{"compound": "Tc in the Cu matrix", "method": "r2SCAN", "stacking-fault energy slope [mJ/m² per at.%]": 0.608, "stacking fault energy of the pure metal [mJ/m²]": 51.1, "solute misfit volume [Å3]": 4.33}